| compound | space group | functional | result |
|---|---|---|---|
| cubic Rb₂CdVCl₆ | Fm-3m, #225 | r2SCAN+U+rVV10 | average electron effective mass 0.71 m_0 |
| orthorhombic Ag₂PdF₅ | Immm, #71 | r2SCAN shifted to the HSE06 gap | static refractive index n(0) 2.16; clamped-ion dielectric permittivity ε(∞) 4.65; refractive index at a wavelength of 589 nm 2.51; Δn (long-wavelength limit) 0.792; optical birefringence at 589 nm 1.469; photon energy at which the direct absorption coefficient reaches 1 μm⁻¹ 2.76 eV |
| trigonal La₆Co₂Pd | P-31m, #162 | r2SCAN+rVV10 | free-carrier plasma energy without interband screening 3.00 eV; minimum unscreened plasma energy over polarizations 2.86 eV; position of the lowest plasmon resonance 10.50 eV; quasi-static Q_LSPR (−ε_1/ε_2) at 633 nm 0.13; α_s (opaque sample) 40 %; luminous transmittance T_lum for a 10 nm thin film 27 % |
| tetragonal WPd₆Al | P4/mmm, #123 | DFT (r2SCAN) | V/N 15 Å^3/atom |